Simulation summary

compound & space group & system & theory & atomic volume [Å³/atom] \\
\hline
rhombohedral La4 N4 Zr1 & R$\bar{3}$m, No. 166 & - & DFT (r2SCAN) & 19.0 \\
monoclinic Ca7 Mg1 O32 Zr12 & Cm, No. 8 & no spin & DFT (r2SCAN) & 14.2 \\